First-principles data

formula	case	functional	remark	log10 of the forward rate constant in s⁻¹ (200 °C)	log10 of the forward rate constant in s⁻¹ (300 °C)	log10 of the forward rate constant in s⁻¹ (400 °C)
reaction AlH(hfac)* → AlH* + hfac* on Al/Cu-terminated θ-CuAl2(101)	hfac: hexafluoroacetylacetonate	harmonic transition-state theory on RPBE//rev-vdW-DF2	the saddle has no imaginary mode on a rigid slab	-0.2	2.2	3.9